Computed values

Within DD-RSH-CAM, the hydrogen interstitial in Sr4CaO5 (I4/m) is found to have an ε(-1/+1) − E_v of 4.63 eV and an E_c − ε(-1/+1) of 1.89 eV. Within r2SCAN with HSE06 band edges, a fluorine dopant on an oxygen site in InSiO3 (P-31m) is found to have a number of unpaired electrons in the +1 charge state of 0.00, a number of unpaired electrons in the 0 charge state of 1 and a number of unpaired electrons in the -1 charge state of 0.00.